Compound & System & Method & Remark & Result \\
\hline
the reaction Si2H6* → SiH3SiH2* + H* on Si-terminated C54-TiSi2(111) precovered with 5.9 I per nm² & 1.36 nm² cell & harmonic transition-state theory on rev-vdW-DF2 & this method missed its lab check on clean surfaces' barriers; the layer has a lower arrangement that the search missed; the surface itself rearranges; the layer rearranges into a higher form than its reference, and a lower one may exist & log10 of the forward rate constant in s⁻¹ (200 °C) 5.4; log10 of the forward rate constant in s⁻¹ (300 °C) 6.4; log10 of the forward rate constant in s⁻¹ (400 °C) 7.1 \\
cyclo[C(CH$_{3}$)(NCH$_{3}$)N(CH$_{3}$)SiH]* → cyclo[C(CH$_{3}$)(NCH$_{3}$)N(CH$_{3}$)Si]* + H* on the Ni/Si-terminated NiSi(010) surface (axes b < a < c) & - & harmonic transition-state theory on RPBE//rev-vdW-DF2 & only an estimate, as no saddle converged & log10 of the forward rate constant in s⁻¹ (200 °C) 10.7; log10 of the forward rate constant in s⁻¹ (300 °C) 11.0; log10 of the forward rate constant in s⁻¹ (400 °C) 11.2 \\
H-H bond scission in adsorbed H$_{2}$ to give 2 H* on Ru(0001) precovered by 6.9 Cl nm⁻² & A = 1.02 nm² & harmonic transition-state theory on optB88-vdW//rev-vdW-DF2 & the same calculation in rev-vdW-DF2 missed its lab check on clean surfaces' barriers & log10 of the forward rate constant in s⁻¹ (200 °C) 7.8; log10 of the forward rate constant in s⁻¹ (300 °C) 8.2; log10 of the forward rate constant in s⁻¹ (400 °C) 8.4; log10 of the backward rate constant in s⁻¹ (300 °C, per site at unit coverages) 8.7 \\
H$_{2}$O* → OH* + H* on Ir(211) precovered with 9.1 O/nm² & A = 1.09 nm² & harmonic transition-state theory on optB88-vdW//rev-vdW-DF2 & the same calculation in rev-vdW-DF2 missed its lab check on clean surfaces' barriers; the layer has a lower arrangement that the search missed; the search may have missed a lower arrangement of the layer & log10 of the forward rate constant in s⁻¹ (200 °C) -0.7; log10 of the forward rate constant in s⁻¹ (300 °C) 1.6; log10 of the forward rate constant in s⁻¹ (400 °C) 3.3; log10 of the reaction probability per collision from the gas (300 °C, if the layer doesn't block it) -6.2 \\
AlH(CH$_{3}$)$_{2}$* → Al(CH$_{3}$)$_{2}$* + H* step on a NiAl(110) slab with Al/Ni termination and 3.0 Me-amd per nm² already adsorbed & 1.64 nm² cell, Me-amd: N,N'-dimethylacetamidinate & harmonic transition-state theory on r2SCAN+rVV10//rev-vdW-DF2 & the same calculation in rev-vdW-DF2 missed its lab check on clean surfaces' barriers & log10 of the forward rate constant in s⁻¹ (200 °C) 13.0; log10 of the forward rate constant in s⁻¹ (300 °C) 13.0; log10 of the forward rate constant in s⁻¹ (400 °C) 13.0; log10 of the backward rate constant in s⁻¹ (300 °C, per site at unit coverages) 8.1; log10 of the reaction probability per collision from the gas (300 °C, if the layer doesn't block it) 0.0 \\
*AlH(CH$_{3}$)Cl → *AlH(CH$_{3}$) + *Cl on Ni$_{2}$Al$_{3}$(10-11) (Al-terminated) & - & harmonic transition-state theory on rev-vdW-DF2 & this method missed its lab check on barriers; an earlier saddle may be higher & log10 of the forward rate constant in s⁻¹ (200 °C) 10.2; log10 of the forward rate constant in s⁻¹ (300 °C) 10.6; log10 of the forward rate constant in s⁻¹ (400 °C) 10.9; log10 of the backward rate constant in s⁻¹ (300 °C, per site at unit coverages) 9.1; log10 of the reaction probability per collision from the gas (300 °C) 0.0 \\
the reaction SiH3CH3* → CH3* + SiH3* on Co/Si-terminated CoSi(100) precovered with 2.6 acac per nm² & 1.56 nm² cell, acac: acetylacetonate & harmonic transition-state theory on r2SCAN+rVV10//rev-vdW-DF2 & the same calculation in rev-vdW-DF2 missed its lab check on clean surfaces' barriers; no saddle, and the path may rise further; the slab's lower magnetic state isn't used & log10 of the forward rate constant in s⁻¹ (200 °C) 0.5; log10 of the forward rate constant in s⁻¹ (300 °C) 2.2; log10 of the forward rate constant in s⁻¹ (400 °C) 3.3; log10 of the backward rate constant in s⁻¹ (300 °C, per site at unit coverages) 9.3; log10 of the reaction probability per collision from the gas (300 °C, if the layer doesn't block it) -10.1 \\
the reaction SiH2OC(CH3)(CHC(CH3)(O))* → acac* + SiH2* on Co/Si-terminated CoSi2(110) & acac: acetylacetonate & harmonic transition-state theory on r2SCAN+rVV10//rev-vdW-DF2 & the same calculation in rev-vdW-DF2 missed its lab check on barriers & log10 of the forward rate constant in s⁻¹ (200 °C) 1.8; log10 of the forward rate constant in s⁻¹ (300 °C) 3.9; log10 of the forward rate constant in s⁻¹ (400 °C) 5.4; log10 of the backward rate constant in s⁻¹ (300 °C, per site at unit coverages) 6.2 \\